First-principles data

## B1-phase Zn0.67Mg0.33O with Ti occupying 4.17% of the cation sites and 4.17% of the cation sites vacant for charge compensation, stress-free, Zn28Mg16Ti2O48 SQS supercell, one configuration
HSE06 on r2SCAN+rVV10 geometries results
remark: the same calculation in r2SCAN+rVV10 missed its lab check
energy relative to the wurtzite phase: 51.5 meV per formula unit